First-principles data

| Compound | Symmetry | Case | Theory | Remark | Result |
|---|---|---|---|---|---|
| NiVTe2 | P-3m1 | - | r2SCAN+rVV10 | - | shear modulus 32 GPa; E 82 GPa |
| rhombohedral La4Ba3O9 | R3 | - | r2SCAN0 | - | net spin moment 0.00 Bohr magnetons per atom |
| monoclinic MoGdBa2O6 | C2/m | - | r2SCAN+U | - | bulk modulus 140 GPa |
| Hg3ZnTe4 | I-42m | - | HSE06 | - | calculated Eg^dir 0.40 eV; volumetric mass density 7.28 g cm⁻³; E_compound − E_competing phases 5 meV/atom |
| monoclinic ZnSiAsP | Cc | temperature: 300, mass of: Si, mass: 65.4 | Boltzmann equation in r2SCAN+rVV10, with Si's mass set to 65.4 | - | wave-like tunneling fraction of the lattice thermal conductivity at 300 K from the Boltzmann transport equation in r2SCAN with the mass of one element altered 0.33 %; four-phonon scattering fraction for heat-carrying modes at 300 K from the Boltzmann transport equation with r2SCAN and an altered atomic mass for one element 6.8 %; Λ50 at 300 K (phonon BTE, r2SCAN, mass of one element changed) 299.1 nm; lattice thermal conductivity along the a axis at 300 K from the Boltzmann transport equation in r2SCAN with the atomic mass of one element changed 24.20 W/mK; b-axis lattice thermal conductivity at 300 K (BTE, r2SCAN) with the atomic mass of one element changed 23.71 W/mK; phonon thermal conductivity in the c direction at 300 K from the BTE with r2SCAN force constants and one element assigned a different mass 24.72 W/mK |
| orthorhombic VNa5O5 | Pbcm | - | r²SCAN | - | r2SCAN phonon thermal conductivity in the a direction at 300 K from Boltzmann transport theory 2.05 W/mK; phonon thermal conductivity along b at 300 K from r²SCAN Boltzmann transport calculations 1.65 W/mK; phonon thermal conductivity along the c axis at 300 K from r2SCAN Boltzmann transport calculations 2.16 W/mK; thermal-conductivity-weighted median phonon mean free path at 300 K from r2SCAN BTE calculations 9.3 nm; average LTC at 300 K excluding isotope scattering, from r2SCAN Boltzmann transport calculations 1.96 W/mK; τ_4ph⁻¹/τ_tot⁻¹ for heat-carrying modes (r2SCAN-BTE, T = 300 K) 13.4 % |
| tetragonal TaCuAg2Te4 | P-42m | - | r2SCAN+rVV10 with independent particles and HSE06's gap, where absorption reaches 1 per μm | by direct transitions alone, 0.62 eV above the indirect gap | optical absorption edge taken at α = 1 μm⁻¹ 2.37 eV |
| CuCrO4 | P-1 | temperature: 300 | Boltzmann equation in PET-OMat, on a structure that the potential relaxed and DFT didn't | without scattering by spins | b-axis lattice thermal conductivity at 300 K (machine-learned interatomic potential, phonon BTE) 1.93 W/mK; MLIP-based BTE lattice thermal conductivity along c at 300 K 2.46 W/mK |
| rhombohedral ordered Hf0.75Zr0.25N | R-3m | spin-orbit: if heavy | the Boltzmann equation for a metal (on r2SCAN's electron-phonon coupling, with PBEsol's spin-orbit correction) | - | r2SCAN electron-phonon resistivity at 300 K, SOC-corrected where applicable 19.08 micro-ohm cm; ρph(300 K) along the most conductive axis 18.26 micro-ohm cm; ratio of the largest to the smallest principal resistivity 1.15; electron mean free path λ at 300 K (r2SCAN, with any SOC correction) 4.3 nm; electron Drude lifetime τD at T = 300 K from r2SCAN, with spin–orbit correction if any 4.1 fs; r2SCAN resistivity of a square wire of width 8 nm at 300 K, including any spin-orbit correction 27.3 micro-ohm cm |
| cubic Bi2Pt3Se2 | I2_13 | - | r²SCAN | - | volumetric mass density 12.09 g cm⁻³; E_compound − E_competing phases 22 meV/atom; cohesive energy per atom 4.15 eV/atom; DOS at EF 0.22 per eV per atom |
| Be2GeSiAs4 | I-4 | - | r²SCAN | - | volume 19.4 Å³/atom |
| α-AlNaH4 | - | - | Boltzmann equation in r2SCAN | - | relative coherence contribution to the lattice thermal conductivity at 300 K (r2SCAN) 11.45 %; r2SCAN Boltzmann-transport lattice thermal conductivity anisotropy (highest/lowest direction) at 300 K 1.25; smallest principal value of the lattice thermal conductivity tensor at 300 K from the Boltzmann transport equation with r²SCAN 2.48 W/mK; r2SCAN average phonon linewidth-to-frequency ratio at 300 K 2.9 %; directionally averaged lattice thermal conductivity κL at 300 K from the r2SCAN phonon BTE 2.90 W/mK |
| hexagonal WN | P-6m2 | (0001) face | PBEsol | - | surface energy γ 1.19 J/m2 |
| orthorhombic NbTaO5 | Pnma | - | HSE06 | - | volume 17.7 Å³/atom |
| orthorhombic CuSbS2 | Pnma | - | r²SCAN | - | calculated Kane parameter Ep for the transition across the lowest direct bandgap 0.11 eV |
| hexagonal InHf2N | P6_3/mmc | - | r²SCAN | - | heat of formation -1.16 eV/atom |
| orthorhombic SnCu2Se2S | Cmc2_1 | - | r²SCAN | - | volumetric mass density 5.44 g cm⁻³; E_compound − E_competing phases 41 meV/atom; cohesive energy per atom 3.52 eV/atom |
| orthorhombic Ni3Nb2Se8 | Pbam | (120) face, ISPIN = 1 | r²SCAN | may be polar | surface energy γ 0.26 J/m2 |
| rock-salt NbC | Fm-3m | - | G0W0 from r2SCAN | - | τe at 2 eV (G₀W₀) 7.8 fs; inelastic mean free path of electrons at 2 eV from one-shot GW 4.7 nm; inelastic mean free path of electrons at 5 eV from one-shot GW 2.3 nm; inelastic lifetime τ of 2 eV holes in the G0W0 approximation 13.3 fs; G0W0 hole inelastic mean free path at 2 eV 8.7 nm |
| Cd4TeSe3 | Pmm2 | - | r2SCAN+rVV10 | - | maximum M2 (longitudinal acoustic mode) 13.10 10⁻¹⁵ s³/kg; highest value of the Brillouin figure n⁷p²/(ρv) 34.8 10⁻⁹ m² s/kg; pressure dependence of the mean index of refraction d⟨n⟩/dP -7.36 10⁻³ per GPa; max. stress optical coefficient (SOC) 34.55 per TPa |
| orthorhombic Cd2SiO4 | Pnma | - | r²SCAN | - | net spin moment 0.00 Bohr magnetons per atom |
| tetragonal ordered Mg0.5Hg0.5SiP2 | I-4 | - | r2SCAN+rVV10 | - | heat of formation -0.32 eV/atom |
| tetragonal Pd4Li3Sb | I4/mmm | - | r2SCAN+rVV10 | - | bulk modulus 104 GPa |
| monoclinic Cu3SrAs2 | C2/m | (001) face | r²SCAN | - | electron work function 2.48 eV |
| orthorhombic GaSbTe | Pnma | - | HSE06 | - | calculated VBM–CBM gap 1.02 eV |
| tetragonal W2YNaO8 | I-4 | - | r²SCAN | - | shear modulus 36 GPa; E 95 GPa |
| hexagonal Bi3Ni2 | P6_3/mmc | - | r²SCAN | - | bulk modulus 62 GPa |
| Na3Co3MnO8 | R-3m | temperature: 300, mass of: Na, mass: 87.0 | Boltzmann equation in r2SCAN+U, with Na's mass set to 87 | without scattering by spins | r2SCAN+U Boltzmann-transport lattice thermal conductivity κ_lat at 300 K, averaged over x, y and z, with the mass of one element artificially changed 12.49 W/mK; κL along the highest-κL direction with one element's mass modified (BTE, r²SCAN+U, 300 K) 16.63 W/mK; lattice thermal conductivity along the least conductive direction at 300 K (BTE, r2SCAN+U, atomic mass of one element modified) 4.21 W/mK; r²SCAN+U Boltzmann-transport phonon thermal conductivity anisotropy factor (maximum/minimum) at 300 K with one element's atomic mass altered 3.95; isotopically pure κ_lat at 300 K (orientational average, phonon BTE, r²SCAN+U, mass substitution on one element) 12.51 W/mK; κ_lat(300 K) along the a axis from the BTE with r2SCAN+U force constants and mass substitution on one element 16.63 W/mK |
| orthorhombic Pd4Ca3Ge4 | Immm | - | r2SCAN with the coupling to phonons | - | r2SCAN electronic specific heat coefficient γ, including any spin-orbit correction 15.59 mJ/(mol K²) |
| cubic Pd8Er3Sb4 | Fm-3m | - | r²SCAN | - | volume 18.9 Å³/atom |
| cubic TaSBr | F-43m | - | r²SCAN | - | heat of formation -1.13 eV/atom |
| orthorhombic Cu3Ra2O5 | Cmmm | - | r2SCAN+U | - | net spin moment 0.00 Bohr magnetons per atom |